First-principles data

aluminum tantalate (space group C2/m) was studied in r2SCAN, where its electronic part of the relative permittivity (εel) equals 3.65.
TlCaF3 (space group Pm-3m) was studied in HSE06, where its electronic part of the relative permittivity (εel) equals 2.62, its lowest zone-centre optical mode frequency equals -44 cm^-1 and its highest optical phonon frequency for q → 0 including the nonanalytic term equals 459 cm^-1.
Within r2SCAN, lithium tetrabromoaluminate (space group Cmcm) is found to have an electronic part of the relative permittivity (εel) of 3.00, a min. optical phonon freq. of 33 cm^-1, a highest optical phonon frequency for q → 0 including the nonanalytic term of 448 cm^-1 and a total width Δω of the hyperbolic spectral ranges of 224 cm^-1.
Mg3In2N4 (space group P-3m1) was studied in r2SCAN, where its electronic part of the relative permittivity (εel) equals 7.00, its lowest zone-centre optical mode frequency equals 75 cm^-1, its highest optical phonon frequency for q → 0 including the nonanalytic term equals 671 cm^-1 and its average polar-mode frequency ⟨ω⟩ equals 165 cm^-1.